Simulation summary

Task: estimate the HSEsol result for a (100) slab of Sr$_{2}$IrO$_{3}$ (space group Immm) (film thickness 3.6 Å).
Answer: vacuum work function 1.9 eV

Task: estimate the r2SCAN+rVV10 result for a (11$\bar{2}$0) slab of MgLaPt$_{4}$Al$_{2}$ (space group R$\bar{3}$m) (film thickness 8.6 Å).
Answer: vacuum work function 4.2 eV

Task: estimate the hybrid DFT (HSE06) result for the (100) surface of Pt3Cu4 (space group C2/m) (5.2 Å film).
Answer: vacuum work function 4.7 eV

Q: What does DFT (r2SCAN) give for a (10$\bar{1}$0) slab of MnCoGe (space group P6$_{3}$/mmc) (film thickness 7.0 Å) (remark: doubtful)?
A: The vacuum work function is 4.7 eV.

Task: estimate the r2SCAN+rVV10 result for a (110) slab of Co$_{3}$CuAl$_{4}$ (space group P4/mmm) (film thickness 6.0 Å).
Answer: vacuum work function 4.9 eV

Task: estimate the hybrid DFT (HSE06) result for a (100) slab of TiNbSi$_{4}$ (space group C2/m) (film thickness 20.4 Å).
Answer: vacuum work function 4.3 eV

Q: What does TM give for a slab cut parallel to the (100) plane of Nb$_{2}$Au (approximately 8 Å thick, with Ta on the outermost Nb sites)?
A: The vacuum work function is 3.9 eV.

Q: What does HSEsol+SOC give for the (010) surface of NbCuSn (space group Pnma) (3.9 Å film)?
A: The vacuum work function is 4.5 eV.